Simulation summary

* C$_2$H$_3$KN$_8$O$_2$ (space group P$\bar{1}$, triclinic), hole carriers: r2SCAN + spin-orbit coupling (remark: The holes are so heavy that they may hop rather than move in bands, which the calculation assumes) Seebeck coefficient at 300 K (doping 1e+18 per cm³) 696 μV/K, Seebeck coefficient at 300 K (doping 1e+19 per cm³) 498 μV/K, Seebeck coefficient at 300 K (doping 1e+20 per cm³) 300 μV/K, Seebeck coefficient at 300 K (doping 1e+21 per cm³) 100 μV/K
* Ba5Nb4O15 (space group P-3m1), holes: HSE06 + spin-orbit coupling Seebeck coefficient at 300 K (doping 1e+18 per cm³) 752 μV/K, Seebeck coefficient at 300 K (doping 1e+19 per cm³) 554 μV/K, Seebeck coefficient at 300 K (doping 1e+20 per cm³) 356 μV/K, Seebeck coefficient at 300 K (doping 1e+21 per cm³) 164 μV/K
* AsSe$_2$ (space group C2/m, monoclinic), hole carriers: r2SCAN + spin-orbit coupling (remark: The undoped crystal's own electrons and holes change the coefficient by 10 μV/K or more up to 10¹⁹ per cm³ at 900 K, and the second set's often at heavier doping and lower temperature too. Those values hang on the gap, and on giving electrons and holes the same relaxation time. r2SCAN usually makes a gap too narrow. HSE06 gives these bands a gap of 1.06 eV) Seebeck coefficient at 300 K (doping 1e+18 per cm³) 487 μV/K, Seebeck coefficient at 300 K (doping 1e+19 per cm³) 289 μV/K, Seebeck coefficient at 300 K (doping 1e+20 per cm³) 101 μV/K, Seebeck coefficient at 300 K (doping 1e+21 per cm³) 36 μV/K
* MoS2 (space group P-6m2), holes: r2SCAN + spin-orbit coupling Seebeck coefficient at 300 K (doping 1e+18 per cm³) 499 μV/K, Seebeck coefficient at 300 K (doping 1e+19 per cm³) 303 μV/K, Seebeck coefficient at 300 K (doping 1e+20 per cm³) 126 μV/K, Seebeck coefficient at 300 K (doping 1e+21 per cm³) 36 μV/K
* Ba$_2$Ti$_3$O$_8$ (space group C2/m, monoclinic), hole carriers: r2SCAN + spin-orbit coupling Seebeck coefficient at 300 K (doping 1e+18 per cm³) 683 μV/K, Seebeck coefficient at 300 K (doping 1e+19 per cm³) 485 μV/K, Seebeck coefficient at 300 K (doping 1e+20 per cm³) 291 μV/K, Seebeck coefficient at 300 K (doping 1e+21 per cm³) 123 μV/K
* Cu$_2$ZnSiSe$_2$S$_2$ (space group C2, monoclinic), hole carriers: r2SCAN + spin-orbit coupling Seebeck coefficient at 300 K (doping 1e+18 per cm³) 566 μV/K, Seebeck coefficient at 300 K (doping 1e+19 per cm³) 370 μV/K, Seebeck coefficient at 300 K (doping 1e+20 per cm³) 188 μV/K, Seebeck coefficient at 300 K (doping 1e+21 per cm³) 91 μV/K
* gamma-tin(IV) nitride, hole carriers: r2SCAN + spin-orbit coupling (remark: The undoped crystal's own electrons and holes change the coefficient by 10 μV/K or more up to 10¹⁹ per cm³ at 900 K, and the second set's often at heavier doping and lower temperature too. Those values, of which some even have their sign reversed, hang on the gap, and on giving electrons and holes the same relaxation time. r2SCAN usually makes a gap too narrow. HSE06 gives these bands a gap of 1.64 eV) Seebeck coefficient at 300 K (doping 1e+18 per cm³) 840 μV/K, Seebeck coefficient at 300 K (doping 1e+19 per cm³) 642 μV/K, Seebeck coefficient at 300 K (doping 1e+20 per cm³) 444 μV/K, Seebeck coefficient at 300 K (doping 1e+21 per cm³) 246 μV/K
* skutterudite CoAs3 (space group Im-3), electrons: r2SCAN + spin-orbit coupling (remark: The undoped crystal's own electrons and holes change the coefficient by 10 μV/K or more up to 10¹⁹ per cm³ at 300 K, up to 10²⁰ at 600 K and up to 10²⁰ at 900 K, and the second set's often at heavier doping and lower temperature too. Those values, of which some even have their sign reversed, hang on the gap, and on giving electrons and holes the same relaxation time. r2SCAN usually makes a gap too narrow. HSE06 gives these bands a gap of 0.58 eV) Seebeck coefficient at 300 K (doping 1e+18 per cm³) -208 μV/K, Seebeck coefficient at 300 K (doping 1e+19 per cm³) -476 μV/K, Seebeck coefficient at 300 K (doping 1e+20 per cm³) -291 μV/K, Seebeck coefficient at 300 K (doping 1e+21 per cm³) -101 μV/K